Calculated properties

formula  symmetry  case  method  remark  calculated bandgap [eV]  observed
NaMoIn2F6  P4/mmm  -  GGA-PBEsol  doubtful: the gap is so narrow that the bands may be crossed or inverted  0.1  -
AgScY2  P4/mmm  (110) surface plane, thickness t = 9.9 Å  r²SCAN  -  0.0  -
CrCs4Se4  I-42m  -  HSE  -  1.9  -
ZrCoSi  P4/nmm  (100) surface, 5.6 Å film  HSE  -  0.0  -
potassium calcium bromide (KCaBr3)  R-3  -  HSE12  -  6.2  -
Mo3W2Ta3  Immm  (100) surface plane, thickness t = 8.0 Å  BEEF-vdW  -  0.0  -
Al2AuZr  Cmcm  -  DFT-LDA  -  0.0  -
ZnMg2Si  Amm2  (010) surface plane, thickness t = 7.8 Å  GGA-PBEsol  -  0.0  -
GdCoSi3  Fmm2  -  HSE  -  0.0  -
CaPd4Sn2  I4/mcm  (101) surface, 8.7 Å film  HSE  -  0.0  -
InIrZrMg  F-43m  -  HSE  -  1.1  -
BiAu  -  (001) surface slab, slab thickness of about 12 Å  HSE  -  0.0  -
magnesium bismuthide (Mg3Bi2)  R-3c  (0001) surface plane, thickness t = 11.5 Å  HSE  -  1.0  Mg3Bi2 (amorphous): optical gap 0.15 eV (film, possibly lowered by composition fluctuations, optical measurements)
Co2AgCu2Al5  Cm  -  HSE12s  -  0.0  -
CdZn3RhY  R3m  -  HSE  -  0.4  -
Cu2NiCo  R3m  (11-20) surface plane, thickness t = 7.4 Å  HISS  -  0.0  -
CoHfSi3  Cmmm  -  HISS  -  0.0  -
La6CN2  P-1  (110) surface plane, thickness t = 12.4 Å  HISS  -  0.0  -
SnAg2SSe2  Cmc21  (010) surface plane, thickness t = 3.6 Å  rMS-RPBEl  -  1.2  -
FeCo4Pt  -  (10-10) film, about 10 Å thick, with Mn for the outermost Co  HSE  -  0.0  -
CuNiSr2  R3m  (11-20) surface plane, thickness t = 8.3 Å  HISS  -  0.0  -
CaMg2Rh  Pnma  (010) surface, 11.7 Å film  HSE  -  0.0  -
AgAl  P21/m  (001) surface, 19.9 Å film  HSEsol  -  0.0  -
InSc2Si2  P4/mbm  -  HSE  -  0.0  -
TbSeO3Cl  Pnma  (010) surface, 3.5 Å film  HSE  -  6.0  -
AgBrCl  Cm  -  mBEEF  -  0.0  -
InSbTe2  R3m  -  MGGAC  -  0.0  -
AgPdSr  Imma  -  HSE12  -  0.0  -
CrSc2H6  Fm-3m  (111) surface plane, thickness t = 15.0 Å  HSE  -  1.6  -
Mo5NbTi  Fmm2  (100) surface plane, thickness t = 7.9 Å  HISS  -  0.0  -
ordered Ta0.5Nb0.5Au  Cmm2  -  optB88-vdW  -  0.0  -
Ru3WTi4  P4/mmm  (110) surface plane, thickness t = 8.6 Å  HSE  -  0.0  -